HSE gives TaNbPt4 (space group No. 164) an average DOS within approximately ±0.4 eV of the Fermi level of 0.829 states/eV per atom. v2-sregTM gives Y2ScFe9 (space group No. 166) an average DOS within approximately ±0.4 eV of the Fermi level of 1.004 states/eV per atom, a spin polarization near EF of -34.82 % and a largest local magnetic moment (spin contribution) of 2.384 μ_B. GGA-PBEsol predicts that Hf2MoTiO8 (space group C222) has an average DOS within approximately ±0.4 eV of the Fermi level of 0.297 states/eV per atom, a spin polarization near EF of 70.22 % and a largest local magnetic moment (spin contribution) of 1.279 μ_B. optB88-vdW gives Ga6AsBi5 (space group No. 146) an average DOS within approximately ±0.4 eV of the Fermi level of 0.094 states/eV per atom. r²SCAN gives TiAg (space group No. 227) an average DOS within approximately ±0.4 eV of the Fermi level of 0.944 states/eV per atom, a spin polarization near EF of 19.87 % and a ΔE vs. R-3m order of 36.09 meV/atom. LDA (VWN) gives Sc2Rh4SnGe (space group P4/nmm) (remark: doubtful) an average DOS within approximately ±0.4 eV of the Fermi level of 0.346 states/eV per atom. r2SCAN+rVV10 gives MgNi2 (space group No. 62) an average DOS within approximately ±0.4 eV of the Fermi level of 0.897 states/eV per atom. DFT-LDA predicts that Ta2TiWCo8 (space group P-4m2) (remark: doubtful: the result may owe much to the strain of another method's geometry) has an average DOS within approximately ±0.4 eV of the Fermi level of 1.611 states/eV per atom and a largest local magnetic moment (spin contribution) of 0.000 μ_B. vdW-DF predicts that monoclinic TaNi3 has an average DOS within approximately ±0.4 eV of the Fermi level of 0.516 states/eV per atom. GGA-PBEsol predicts that ZrNi3Ge2 (space group No. 194) has an average DOS within approximately ±0.4 eV of the Fermi level of 0.638 states/eV per atom. GGA-PBEsol gives ZnNiO2 (space group No. 160) (magnetic configuration: parallel) an average DOS within approximately ±0.4 eV of the Fermi level of 0.523 states/eV per atom, a spin polarization near EF of -76.99 % and a largest local magnetic moment (spin contribution) of 1.521 μ_B. GGA-PBEsol predicts that Mn3Se4 (space group No. 227) (keeping the Ni3Se4 lattice) has an average DOS within approximately ±0.4 eV of the Fermi level of 0.863 states/eV per atom, a spin polarization near EF of -57.58 %, a polycrystalline shear modulus in the Voigt-Reuss-Hill approximation of 19.15 GPa, an aggregate Young's modulus Y (VRH) of 53.98 GPa, an elastic constant C11 of 126.4 GPa and an elastic constant C12 of 85.33 GPa. GGA-PBEsol gives Mg3WPt12 (space group No. 123) an average DOS within approximately ±0.4 eV of the Fermi level of 0.661 states/eV per atom. vdW-DF2 gives NbSn2PtTe8 (space group No. 156) an average DOS within approximately ±0.4 eV of the Fermi level of 0.596 states/eV per atom. GGA-PBEsol predicts that Hf2NiCu3AlGa (space group No. 156) (under biaxial strain of +2.25% in the (0001) plane, other dimensions fixed) has an average DOS within approximately ±0.4 eV of the Fermi level of 0.437 states/eV per atom, an elastic strain energy of 15.75 meV/atom and an average in-plane normal stress (+ tensile, − compressive) of 7.440 GPa. GGA-PBEsol gives Ta6ON5 (space group No. 139) an average DOS within approximately ±0.4 eV of the Fermi level of 0.561 states/eV per atom. r2SCAN+rVV10 gives Ti2Nb4Ni9 (space group No. 2) an average DOS within approximately ±0.4 eV of the Fermi level of 0.905 states/eV per atom. r²SCAN gives Ti2Si2MoC5 (space group P3m1) (P3m1 order with 12% unlike pairs) an average DOS within approximately ±0.4 eV of the Fermi level of 0.299 states/eV per atom and a total energy minus that of the P3m1 configuration in which 25% of pairs are unlike of 13.86 meV/atom. BLYP gives W2Pt2AlCu (space group No. 11) (under biaxial strain of -3% in the (001) plane, other dimensions fixed) an average DOS within approximately ±0.4 eV of the Fermi level of 0.484 states/eV per atom. TASK predicts that MnCo2Al2Ga2 (space group No. 99) has an average DOS within approximately ±0.4 eV of the Fermi level of 0.475 states/eV per atom, a spin polarization near EF of 9.85 % and a largest local magnetic moment (spin contribution) of 3.379 μ_B. r2SCAN+SOC predicts that Hf2Ta3Si4 (space group P21/c) has an average DOS within approximately ±0.4 eV of the Fermi level of 0.319 states/eV per atom. GGA-PBEsol gives Pt5NiP (space group No. 123) an average DOS within approximately ±0.4 eV of the Fermi level of 1.030 states/eV per atom, a largest local magnetic moment (spin contribution) of 0.775 μ_B, a MCA energy (positive for easy-axis anisotropy) of -0.385 meV/atom, a MCA energy density (+ easy axis, − easy plane) of -4.252 MJ/m³ and an orbital magnetic moment of the most magnetic element of 0.015 μ_B. GGA-PBEsol gives LiZr3C2 (space group No. 194) an average DOS within approximately ±0.4 eV of the Fermi level of 0.578 states/eV per atom. BEEF-vdW gives AgAuIn4 (space group No. 187) (remark: doubtful) an average DOS within approximately ±0.4 eV of the Fermi level of 0.319 states/eV per atom.